DFT results

formula  symmetry  functional  result
BaPbSe2 (barium lead selenide)  P4/mmm  PBEsol  mass per unit volume 6.538 g cm⁻³; average nearest-neighbor distance 3.170 Å; average distance from Ba to its 6 nearest neighbors 3.172 Å; average distance from Pb to its 6 nearest neighbors 3.172 Å
La3ScN (lanthanum scandium nitride)  Pm-3m  r2SCAN  V/N 28 A^3/atom